Formula, Symmetry, Functional, Result
rubidium beryllium titanium sulfide (RbBeTiS₃), #63, r²SCAN, net magnetization 0.091 T; DOS spin polarization at E_F 100 %
V-Rh-Pt compound VRh₂Pt₆, #12, r²SCAN, magnitude of the spin contribution to the vanadium magnetic moment in the presence of SOC 0.70 Bohr magnetons; magnitude of the spin contribution to the rhodium magnetic moment in the presence of SOC 0.46 Bohr magnetons; magnitude of the spin contribution to the platinum magnetic moment in the presence of SOC 0.13 Bohr magnetons; net spin magnetic moment including spin–orbit interaction 0.90 μB per formula unit
C₂₀H₁₂B₂Br₂, #14, r²SCAN+rVV10, effective electron mass at 2° to the a* axis 4.5 m_0; effective mass m_n* for electrons 2° away from the c axis 31 m_0
C11H8O4, P-1, r²SCAN+rVV10, ΔE(VB1–VB2) 0.12 eV
Fe-Ni-Pt compound Fe₃NiPt₁₂, #123, r²SCAN, net magnetization 0.79 T; DOS spin polarization at E_F -15 %
magnesium zinc chromium nitride (MgZn₂CrN₄), #31, r²SCAN shifted to the HSE06 gap, n_∞ 2.74; high-frequency dielectric constant 7.49; refractive index at 589 nm 3.09; Δn (long-wavelength limit) 0.122; birefringence (λ = 589 nm) 0.206; energy at which direct absorption first reaches 1 per micrometre 2.64 eV
Ca-Cu-Ag-Ga compound Ca₂Cu₃AgGa₄, #115, r²SCAN, reflectance at a wavelength of 450 nm 70 %; reflectance at a wavelength of 550 nm 78 %; reflectance at a wavelength of 633 nm 77 %; reflectance at a wavelength of 650 nm 77 %
V4W4Mo3, I4/mmm, r²SCAN, ⟨V_Bader⟩(V) 11.0 Å³; ⟨V_Bader⟩(W) 17.9 Å³; ⟨V_Bader⟩(Mo) 15.7 Å³
GaMo₄Te₄S₄, #216, r²SCAN, band-gap shift per unit pressure -24.3 meV/GPa; calculated dE_g/d ln V 1.51 eV; calculated rate of change of the minimum vertical gap with the natural logarithm of volume 0.56 eV; logarithmic derivative of the magnetic moment with respect to volume 0.47; bulk modulus 62.2 GPa
Sr-Mg-Al compound SrMg₂Al₉, #166, r²SCAN, bare Drude plasma energy 6.08 eV; lowest principal unscreened plasma frequency 5.81 eV; lowest volume plasmon energy E_p 13.69 eV; −Re(ε)/Im(ε) at a wavelength of 633 nm 0.91; solar energy absorption of an opaque layer 19 %; luminous transmittance of a 10 nm thick film 14 %
Ti-Ni-Pd-Sn compound Ti₂NiPdSn₂, #6, r²SCAN, distance to the convex hull 12 meV per atom; cohesion energy 4.70 eV atom⁻¹; volumetric mass density 7.50 g/cm3; formation energy per atom including spin-orbit coupling -0.596 eV atom⁻¹
Mg-Rh-In compound Mg₅Rh₆In, #71, r²SCAN, mean atomic volume 15 Å³/atom
SrYCuTeSe₂, #63, r²SCAN+rVV10, ΔE(VB1–VB2) 0.09 eV
beryllium aluminum sulfide (BeAl₂S₄), #121, r²SCAN shifted to the HSE06 gap, energy at which direct absorption first reaches 1 per micrometre 4.68 eV; calculated excess of the optical onset over the energy gap 0.68 eV; energy at which direct absorption first reaches 10 per micrometre 5.38 eV; optical absorption coefficient for vertical transitions at a wavelength of 589 nm 0.00 per μm; ideal PCE at 0.5 μm absorber thickness (direct transitions only) 0.0 %
Hf-Zr-In compound HfZrIn₂, #123, r²SCAN, mean atomic volume 22 Å³/atom
RbNaUCl6, P-31c, r²SCAN+U, magnitude of e²qQ/h at the Na site 0.214 MHz; position of the highest-frequency peak in the sodium NQR spectrum 0.107 MHz; Cl-site V_zz 3.84 ×10²¹ V/m²; η_Q(Cl) 0.44; magnitude of e²qQ/h at the Cl site 7.60 MHz; position of the highest-frequency peak in the chlorine NQR spectrum 3.92 MHz
Cs2Na2IrO4, C2/m, r²SCAN, single-crystal elastic constant C11 95.9 GPa; single-crystal elastic constant C12 25.9 GPa; single-crystal elastic constant C13 27.7 GPa; single-crystal elastic constant C22 94.1 GPa; single-crystal elastic constant C23 19.2 GPa; single-crystal elastic constant C33 97.3 GPa
La₃SbAsN, #11, r²SCAN+rVV10, magnitude of e²qQ/h at the As site 14.1 MHz; position of the highest-frequency peak in the arsenic NQR spectrum 7.33 MHz; N-site V_zz -1.25 ×10²¹ V/m²; η_Q(N) 0.18; magnitude of e²qQ/h at the N site 0.617 MHz; position of the highest-frequency peak in the nitrogen NQR spectrum 0.490 MHz
KSrTiBr6, Cc, r²SCAN+U+rVV10 shifted to the HSE06 gap, n_∞ 1.88; high-frequency dielectric constant 3.55; refractive index at 589 nm 1.94; Δn (long-wavelength limit) 0.039; birefringence (λ = 589 nm) 0.046; energy at which direct absorption first reaches 1 per micrometre 2.72 eV
Ba-Pt-Ga-Al compound Ba₂Pt₄Ga₃Al, #115, r²SCAN, ε_2 at 0.5 eV excluding the intraband (Drude) term 77; ε_2 at 0.75 eV excluding the intraband (Drude) term 59; ε_2 at 1 eV excluding the intraband (Drude) term 38; ε_2 at 1.25 eV excluding the intraband (Drude) term 26; ε_2 at 1.5 eV excluding the intraband (Drude) term 17; ε_2 at 2 eV excluding the intraband (Drude) term 13
Ba2Pd2As, C2/m, r²SCAN+rVV10, ⟨V_Bader⟩(Ba) 28.7 Å³; ⟨V_Bader⟩(Pd) 28.5 Å³; ⟨V_Bader⟩(As) 26.9 Å³
potassium sodium zirconium oxide (K₃NaZr₂O₆), #12, HSE, calculated min. direct gap 5.89 eV; calculated band-gap energy (incl. SOC) 5.89 eV
YCuGa, C2/m, r²SCAN, Y-site V_zz 3.04 ×10²¹ V/m²; η_Q(Y) 0.27; Cu-site V_zz 4.08 ×10²¹ V/m²; η_Q(Cu) 0.16; magnitude of e²qQ/h at the Cu site 21.7 MHz; position of the highest-frequency peak in the copper NQR spectrum 10.9 MHz
barium beryllium hydride (BaBeH₄), #137, r²SCAN, "m_h (∥ ab) 0.81 m_0; m*_h,∥c 8.6 m_0"